α-silicon nitride, substitutional hafnium on the silicon site, on the 6c site with 4 N neighbours at a mean 1.74 Å | DD-RSH-CAM (remark: this charge state isn't settled) | distance from the Hf atom to its nearest neighbour, N (charge +2): 1.99 Å | displacement of the Hf atom from the lattice site (charge +2): 1.65 Å | distance from the Hf atom to its nearest neighbour, N (charge 0): 1.98 Å | displacement of the Hf atom from the lattice site (charge 0): 0.13 Å | distance from the Hf atom to its nearest neighbour, N (charge -1): 1.99 Å | displacement of the Hf atom from the lattice site (charge -1): 0.28 Å
Al7BN8 [Cm], substitutional hafnium on the boron site, an ordered alloy | DD-RSH-CAM | distance from the Hf atom to its nearest neighbour, N (charge +1): 2.04 Å | displacement of the Hf atom from the lattice site (charge +1): 0.17 Å | distance from the Hf atom to its nearest neighbour, N (charge 0): 2.07 Å | displacement of the Hf atom from the lattice site (charge 0): 0.32 Å | distance from the Hf atom to its nearest neighbour, N (charge -1): 2.05 Å | displacement of the Hf atom from the lattice site (charge -1): 0.19 Å